r2SCAN+rVV10 predicts that the F-capped α-cristobalite SiO2 (101) facet (4.9 F per nm²) further modified by swapping out single O atoms for 2 F each at a density of 1.2 swaps per nm² (in-plane supercell area: 1.63 nm2) (remark: from a provisional projection) has an initial-state average ICOHP of the back bonds to O left unbroken, for surface Si that gains 1 added F neighbors of -9.09 eV and a ⟨ICOHP⟩ of intact Si–O backbonds, after modification, surface Si with 1 added F of -9.24 eV. r2SCAN+rVV10 gives a vacuum-separated ZrO2 (101) slab containing 8 cation planes and constructed from the non-centrosymmetric orthorhombic structure (space group Pca2_1) (polar c axis, 3 O replaced with F (2 F per O) on each face of a 37 Å² surface cell) (remark: not checked against measurements) a ΔE_bulk of the parent phase relative to the m-phase (P21/c) of 34.8 meV per cation. r²SCAN predicts that an O atom (neighbours Ga at 1.93 Å (which has 5 O), In at 2.15 Å (4 O), In at 2.19 Å (6 O), In at 2.21 Å (5 O); 3.16 Å from the defect) at an O vacancy (charge +1; the missing O was bonded to 1 In, 1 Ga and 1 Zn; nearest metals In at 2.3 Å, Zn at 2.6 Å, Zn at 2.8 Å, Ga at 2.9 Å and In at 3.1 Å) in amorphous InGaZnO4 with a low mass density of 5.24 g cm⁻³ (remark: a learned potential made the glass; it may ionize in a larger cell; this form is never the stable one in HSE06) has a Ns↑ − Ns↓ in the atom's PAW sphere of 0.010 electrons and a spin-up minus spin-down p occupancy of the atom's PAW sphere of 0.041 electrons. r2SCAN+rVV10//rev-vdW-DF2 predicts that the Si-transfer step from adsorbed SiOH to the Ru(10-11) surface, SiOH* → OH* + Si* (remark: not checked against measurements) has an energy of reaction with all species adsorbed separately of 0.35 eV. HSE06 ΔSCF on r2SCAN+rVV10 geometries gives a C atom (in C2H5S; bonded to 3 H and C) of reacted EtSH (split into C2H5S (on Al) and H (on N)) on bare AlN(10-10) (coverage 1.08 per nm²) (remark: not checked against measurements; other products may be lower) a C 1s core-electron binding energy shift (ΔCEBE) from C bonded to 3 H and C in an isolated EtSH molecule of -1.30 eV. r2SCAN+rVV10 gives polar orthorhombic (Pca21) HfO2 ((001) film at 0% biaxial strain, single domain, axis 1 the long one and 3 along the polarization as counted from fluorite) (remark: not checked against measurements) a stiffness coefficient C11 of 414 GPa, a stiffness coefficient C22 of 420 GPa, a stiffness coefficient C33 of 408 GPa, a stiffness coefficient C23 of 135 GPa, a stiffness coefficient C13 of 121 GPa and a stiffness coefficient C12 of 160 GPa. transition-state theory on r2SCAN+rVV10 predicts that the reaction CH3S* + H2 → MeSH + H* at a full inhibitor layer of methanethiol (bound by MeSH → CH3S* + ½ H2; 7.8 per nm²) on bare Mo(110) (1.54 nm² cell, gas at 10 Pa) (remark: this method missed its lab check on layers' densities and losses; the loss may only thin the layer) has a log10 of the net rate per site in s⁻¹ at 150 °C, ignoring competing reactions of -9.5, a log10 of the net rate per site in s⁻¹ at 250 °C, ignoring competing reactions of -7.2, a log10 of the net rate per site in s⁻¹ at 350 °C, ignoring competing reactions of -5.7 and a log10 of the net rate per site in s⁻¹ at 450 °C, ignoring competing reactions of -4.6. r2SCAN on HSE06 geometries gives antisite nitrogen on the gallium sublattice in gallium mononitride (charge +1, spin 1/2, about C3v symmetry, nucleus: Ga with 4 N at 1.91 to 2.04 Å, 2.91 Å from the atom with the most spin, mean of 3 alike) a ⁶⁹Ga nuclear quadrupole coupling eQV_zz/h of 27.2 MHz and a Voronoi spin population of the atom of 0.017 electrons. RPBE on rescaled rev-vdW-DF2 geometries predicts that substitutional B at the Zr site 4.6 Å below the Si-terminated ZrSi2(021) surface (axes c < a < b, B relaxes off the site) (remark: the same calculation in rev-vdW-DF2 missed its lab check on pure metals; a host atom moved far off its site; metastable, as the impurity lies lower away from the site) has an E_subst for B replacing Zr, with μ(B) = E(BH3, gas) − (3/2)E(H2, gas) and μ(Zr) = E(solid Zr) per atom of 4.53 eV. GGA-PBEsol gives Ag_Al at the (101)[010] symmetric tilt grain boundary in θ-CuAl2 (Γ = 1/0.92 atoms/nm²) (remark: not checked against measurements; a lower structure of the clean boundary exists) a solute-induced change in the work of separation per solute atom in the Rice-Wang model, lowest-energy site on either fracture surface (negative = embrittling) of 0.08 eV. ωB97M-V//r2SCAN+rVV10 predicts that the etch step (*Si)SiH3 → *SiH + SiH2(g) (SiH2 leaving) on Si(111), with one H on each top Si atom (1.15 nm² cell) (remark: r2SCAN+rVV10 missed its lab check on barriers; a structure isn't fully relaxed; no saddle was found) has a kinetic barrier of 2.71 eV. r²SCAN gives a recoiling Al atom in aluminum(III) oxide (corundum-type, single 42.8 eV recoil event in a cell of 190 atoms at 0 K, primary knock-on atom bonded to 6 O, launched ~3° off [11-20] and 29° off the vector to a bonded neighbour, aimed to miss the Al atom 4.8 Å ahead by 0.2 Å) (remark: not checked against measurements) a trajectory maximum of E_pot − E_pot(perfect crystal) of 27.67 eV.